Computed values

Cmcm AgCuS(110) on Pbam Bi2Al4O9(001), fit 2 by r2SCAN+rVV10 with HSE06 band edges => valence-band offset (film minus the substrate) 2.18 eV, conduction-band offset (film minus the substrate) -0.550 eV
tetragonal AgGaTe2(101) deposited on cubic BP(110) by r2SCAN+rVV10 with HSE06 band edges => valence-band offset (film minus the substrate) 0.660 eV, conduction-band offset (film minus the substrate) -0.232 eV
cubic NaCl(100) deposited on cubic Cu3TaSe4(100) by r2SCAN+rVV10 with HSE06 band edges => valence-band offset (film minus the substrate) -2.77 eV, conduction-band offset (film minus the substrate) 1.52 eV
hexagonal Si3N4(0001) deposited on rhombohedral MgAl2Se4(0001) by r2SCAN+rVV10 with HSE06 band edges => valence-band offset (film minus the substrate) 0.144 eV, conduction-band offset (film minus the substrate) 3.98 eV
orthorhombic LaAsTe(101) deposited on cubic InP(100) by r2SCAN+rVV10 with HSE06 band edges => valence-band offset (film minus the substrate) 0.397 eV, conduction-band offset (film minus the substrate) -0.530 eV
cubic ZnRh2O4(100) deposited on cubic MgO(100) by r2SCAN+rVV10 with HSE06 band edges => valence-band offset (film minus the substrate) 0.263 eV, conduction-band offset (film minus the substrate) -3.50 eV
orthorhombic DyCl3(001) deposited on hexagonal MoTe2(0001) by r2SCAN+rVV10 with HSE06 band edges (remark: 4f levels left out) => valence-band offset (film minus the substrate) -3.57 eV, conduction-band offset (film minus the substrate) 0.00867 eV
orthorhombic Sr2Ta2O7(010) deposited on cubic SrTiO3(100), fit 2 by r2SCAN+rVV10 with HSE06 band edges => valence-band offset (film minus the substrate) -0.869 eV, conduction-band offset (film minus the substrate) 0.153 eV